DFT results

crystal	case	method	average In–O bond distance to the ligand [Å]	mean bond length ⟨In–OH⟩ [Å]	mean indium–oxygen distance for inner-sphere water ligands [Å]	number of hydrogen bonds donated to outer-sphere water molecules	no. of H-bonds accepted from outer H₂O
[In(HCO₃)(OH)(H₂O)₄]⁺ dissolved in water	octahedral, singlet, ligand bound by 1 O, protonated at O; ligand, in any protonation state: carbonate	B3LYP-D4/C-PCM with 12 explicit outer waters	2.167	2.110	2.230	8	5